RbLaS2 (R-3m), on the lattice of RbLaSe2 by WC (remark: doubtful) => hole effective mass m_h* harmonically averaged over directions 0.819 m₀
V2OH2F2 (C2/c, #15) by PBEsol (remark: doubtful) => hole effective mass m_h* harmonically averaged over directions 4.618 m₀
As2S2Se (R3m, #160), +1% equibiaxial strain in (0001) by LAK => hole effective mass m_h* harmonically averaged over directions 0.485 m₀
Rb2CuCl3 (I4/mmm) by TASK => hole effective mass m_h* harmonically averaged over directions 3.754 m₀
KCN5O2 (Cc, #9) by HSE06 (remark: doubtful) => hole effective mass m_h* harmonically averaged over directions 2.730 m₀
InGa2TeSe2, sheet by SCAN => hole effective mass m_h* harmonically averaged over directions 0.250 m₀
Ag2HfSO6 (Fm-3m), at 5 GPa by HLE17 => hole effective mass m_h* harmonically averaged over directions 2.359 m₀
In3ScO6 (R-3, #148), strained +3.6% in shear between [11-20] and [0001] by r2SCAN (remark: doubtful) => hole effective mass m_h* harmonically averaged over directions 2.153 m₀
ZnAl2Se4 (R-3m, #166) by r²SCAN+D4 => hole effective mass m_h* harmonically averaged over directions 0.694 m₀
C16H4Cl4N4 (P-1, #2) by HSE06+D3(BJ) (remark: doubtful) => hole effective mass m_h* harmonically averaged over directions 1.397 m₀
Zn3STe2 (P3m1, #156), -0.5% [1-100] uniaxial strain by PBEsol (remark: doubtful: the gap is so narrow that the bands may be inverted) => hole effective mass m_h* harmonically averaged over directions 0.229 m₀
C4H10N2O4 (P212121, #19), -1.5% biaxial strain parallel to (001), zero out-of-plane strain by r²SCAN+D3(BJ) => hole effective mass m_h* harmonically averaged over directions 3.740 m₀
stibnite Sb2S3 (Pnma) by r²SCAN+D3(BJ) => hole effective mass m_h* harmonically averaged over directions 0.640 m₀
PbSrTi2O6 (P4/mmm, #123), at 2 gigapascals by optB88-vdW (remark: doubtful) => hole effective mass m_h* harmonically averaged over directions 1.476 m₀
C20H14N4 (P-1), at 3 GPa by SCC-DFTB+LJ (tight binding) (remark: doubtful) => hole effective mass m_h* harmonically averaged over directions 5.043 m₀
Pb3CdSe2Te2 (R-3m) by r2SCAN => hole effective mass m_h* harmonically averaged over directions 0.341 m₀
C6H3Cl2NO2 (P21/m) by PBEsol+D3 (remark: doubtful) => hole effective mass m_h* harmonically averaged over directions 5.016 m₀
HfTi2Pt4Sb4 (Aem2) by r2SCAN (remark: doubtful) => hole effective mass m_h* harmonically averaged over directions 0.488 m₀
RbB3S5 (P1, #1) by r²SCAN-L (remark: doubtful) => hole effective mass m_h* harmonically averaged over directions 3.095 m₀
C6H6In2Br2Se4 (P-1, #2), at 1 gigapascals by r²SCAN+D4 (remark: doubtful) => hole effective mass m_h* harmonically averaged over directions 2.809 m₀
MnI2 (C2/m, #12) by HSE06+D3(BJ) => hole effective mass m_h* harmonically averaged over directions 0.685 m₀, largest single-site spin moment (m_max) 4.684 μB; vs experiment: MnI2 (CdI2 type, P-3m1): ordered moment 4.6 μB (for Mn, helimagnetic phase)
C20Br14N4 (P-1, #2), at 3 gigapascals by rVV10 (remark: doubtful) => hole effective mass m_h* harmonically averaged over directions 1.806 m₀
Al6Se5S (P3m1, #156), at 1 gigapascals by r²SCAN+D4 => hole effective mass m_h* harmonically averaged over directions 0.479 m₀
C6H6In2F2O4 (P-1, #2) by r²SCAN+D3(BJ) (remark: doubtful) => hole effective mass m_h* harmonically averaged over directions 3.428 m₀